First-principles data

Sr$_{2}$La$_{6}$Cu$_{7}$FeO$_{20}$ [#6] | r²SCAN+U | mean Bader charge on strontium atoms: 1.61 e | mean Bader charge on lanthanum atoms: 2.14 e | mean Bader charge on copper atoms: 1.10 e | mean Bader charge on iron atoms: 1.89 e | mean Bader charge on oxygen atoms: -1.28 e